Simulation summary

compound	system	theory	remark	²⁹Si a$_{iso}$ [MHz]	axial spin-dipolar term b of the ²⁹Si A-tensor (A∥ = a$_{iso}$ + 2b) [MHz]
c-Si	complex formed by a substitutional Al atom and the Fe interstitial ($\mathrm{Al_{Si}}$–$\mathrm{Fe_{i}}$), charge 0, spin 3/2, about Cs symmetry, nucleus: Si with 4 Si at 2.35 to 2.39 Å and 1 Fe at 2.80 Å, 2.8 Å from the atom with the most spin	HSE06	the isotropic part lacks core polarization	-5.51	0.64